Crystal	Symmetry	Theory	Result
ZrVI6	P-31m	r2SCAN+U+rVV10	minimum V–I interatomic distance 2.84 Å; minimum Zr–I interatomic distance 2.86 Å
GaCuPdBa	R3m, No. 160	r2SCAN	minimum Pd–Ga interatomic distance 2.55 Å; minimum Cu–Ga interatomic distance 2.56 Å; minimum Ba–Cu interatomic distance 3.15 Å